Computed values

BuSH adsorbed on Si(100)-(2×1), with one Cl on each dimer atom, intact molecule, surface coverage 0.85 nm^-2 by r2SCAN+rVV10 → shortest nonbonded distance from adsorbate H to surface Cl 2.87 Å